Calculated properties

HfRhAl (Pnma), (001) surface, 11.2 Å film / hybrid DFT (HSE06) (remark: doubtful: it includes the strain energy of another functional's geometry) / E_surf: 2.03 J/m²